{"compound": "In₂BAl₂As₅", "space_group": "R3m", "method": "PET-MAD-S 1.6 (machine-learned potential)", "elastic modulus C44 [GPa]": 32.66}
{"compound": "HgMg₂SeTe₂", "space_group": "I-4m2", "method": "PET-OMAD-S (machine-learned potential)", "elastic modulus C44 [GPa]": 16.84, "Poisson's ratio νH in the Hill approximation": 0.373, "isotropic aggregate VP [km s⁻¹]": 3.225, "polycrystalline transverse sound velocity [km s⁻¹]": 1.449, "Debye temperature (elastic) [K]": 154.5}
{"compound": "TiBiAl₂O₆", "space_group": "R3", "method": "SevenNet-0 (machine-learned potential)", "elastic modulus C44 [GPa]": 62.11}
{"compound": "MoPdGe", "space_group": "P4/nmm", "method": "PET-MAD-S 1.6 (machine-learned potential)", "elastic modulus C44 [GPa]": 4.99, "Poisson's ratio νH in the Hill approximation": 0.429}
{"compound": "ordered InP₀.₈Sb₀.₂", "space_group": "I-4", "method": "MACE-MPA-0 (machine-learned potential)", "elastic modulus C44 [GPa]": 34.72, "Poisson's ratio νH in the Hill approximation": 0.319, "empirical Vickers hardness estimate [GPa]": 3.824, "isotropic aggregate VP [km s⁻¹]": 4.441, "polycrystalline transverse sound velocity [km s⁻¹]": 2.289, "Debye temperature (elastic) [K]": 250.8}
{"compound": "Pb2HfZrO6", "space_group": "P4/mmm", "method": "SevenNet-l3i5 (machine-learned potential)", "elastic modulus C44 [GPa]": 62.19, "Poisson's ratio νH in the Hill approximation": 0.290, "isotropic aggregate VP [km s⁻¹]": 5.447, "polycrystalline transverse sound velocity [km s⁻¹]": 2.960, "Debye temperature (elastic) [K]": 402.0}
{"compound": "wurtzite MgO", "space_group": "P63mc", "method": "rigid-ion Morse (force field)", "elastic modulus C44 [GPa]": 40.75, "Poisson's ratio νH in the Hill approximation": 0.387, "isotropic aggregate VP [km s⁻¹]": 7.415, "polycrystalline transverse sound velocity [km s⁻¹]": 3.178, "Debye temperature (elastic) [K]": 466.3, "expt.": "MgO (Fm-3m): transverse speed of sound = 6.04 km/s (isotropic average), Debye temperature = 945 K (300 K, from elastic constants); MgO (periclase, Fm-3m): longitudinal speed of sound = 9.68 km/s (298 K, isotropic average from elastic moduli); MgO (rock salt, Fm-3m): Poisson's ratio = 0.18 (293 K)"}
{"compound": "GeSi3", "space_group": "P3m1", "method": "GFN1-xTB (tight binding)", "elastic modulus C44 [GPa]": 31.95, "Poisson's ratio νH in the Hill approximation": 0.283, "empirical Vickers hardness estimate [GPa]": 6.207, "isotropic aggregate VP [km s⁻¹]": 6.856, "polycrystalline transverse sound velocity [km s⁻¹]": 3.773, "Debye temperature (elastic) [K]": 443.1}